Calculated properties

[DFT-HSE06] HgGa4Sb4Te (R3m): calculated band gap = 0.5 eV